DFT results

Task: estimate the r2SCAN+D3(BJ)-ATM result for a neutral Ag-on-Te antisite (next to 1 Ag and 3 Pt) in Pt3Ag3Te8 (space group R-3m) (28-atom cell, from the pure elements).
Answer: formation energy E$_f$ 1.58 eV

Task: estimate the DFT (LDA) result for ScNb2B6 (space group P6/mmm) (remark: doubtful: it includes the strain energy of another functional's geometry).
Answer: ΔH$_f$ -0.93 eV per atom

Task: estimate the HISS result for a (010) slab of sigma-Ni$_2$P$_2$O$_7$ (space group P2$_1$/c) (d$_{slab}$ = 9.8 Å) (remark: not the ground state).
Answer: IP 9.00 eV

Q: What does rev-vdW-DF2 give for a neutral Cu vacancy in ZrCuGa (space group Imm2) (24-atom cell, from the pure elements) (remark: doubtful: it includes the strain energy of another functional's geometry)?
A: The formation energy E$_f$ is 1.49 eV.

Q: What does DFT-PBEsol give for a Co dopant on a Ru site in LaYRu$_4$ (space group F-43m) (1-in-16 replacement)?
A: The average DOS within approximately ±0.4 eV of the Fermi level is 1.353 states/eV per atom and the spin polarisation in the vicinity of the Fermi level is -4.55 %.

Q: What does DFT-PBEsol give for a (010) slab of FeNiSe$_4$ (space group P2$_1$/c) (d$_{slab}$ = 11.6 Å)?
A: The magnetic moment is 0.00 μB per atom.

Q: What does DFT-r2SCAN give for a Si dopant on a C site (next to 1 Al) in Y$_5$Al$_3$C$_4$ (space group P4/mbm) (1-in-16 replacement)?
A: The ΔE$_{sub}$ is 2.00 eV.

Q: What does DFT-PBEsol give for a (010) slab of CsZnAs (space group C2/m) (d$_{slab}$ = 6.3 Å)?
A: The IP is 3.60 eV.

Task: estimate the DFT-PBEsol result for a (11-20) slab of CsBr (space group P6$_3$/mmc) (d$_{slab}$ = 12.4 Å).
Answer: IP 5.07 eV
As measured, CsBr (Pm-3m) has an ionisation energy of 7.29 eV (photoelectric threshold).

Q: What does DFT (LDA) give for HfTiPd4O12 (space group C2/m) (remark: doubtful: it includes the strain energy of another functional's geometry)?
A: The excess enthalpy over a mechanical mixture of P-31m TiPd$_2$O$_6$ and P-31m HfPd$_2$O$_6$ is 8.740 meV atom⁻¹.

Q: What does LAK give for neutral interstitial O in WCr$_3$ (space group Fm-3m) (32-site supercell, μ_W at the W-rich limit) (remark: doubtful: it includes the strain energy of another functional's geometry)?
A: The formation energy E$_f$ is -0.29 eV.

Task: estimate the HISS result for CaMo$_2$O$_4$ (space group Imma).
Answer: theoretical widest gap in the density of states around E$_F$ 3.452 eV, theoretical HOMO-LUMO energy gap ΔE$_{HL}$ 3.452 eV and largest atomic spin magnetic moment 1.902 μ_B

Q: What does MACE-MPA-0 (machine-learned potential) give for TaNb$_3$P$_8$ (space group P1)?
A: The bulk modulus B is 159 GPa.

Task: estimate the r2SCAN+rVV10 result for Mn$_2$SSe$_2$ (space group R-3m).
Answer: bulk modulus B 43 GPa

Q: What does PBEsol+DMFT give for Ag substituting for Ni in SrNiAl2 (space group R3m) (25% Ag)?
A: The largest long-lived d-shell local moment in the paramagnetic state is 0.047 μ_B and the largest instantaneous d-shell moment m$_{inst}$ is 0.929 μ_B.

Q: What does optB88-vdW give for TaMo$_3$Se$_7$Cl (space group Cm) (well-separated dopants) (remark: doubtful: it includes the strain energy of another functional's geometry)?
A: The E$_{int}$ of the pair (< 0 for attraction) is -1.025 eV.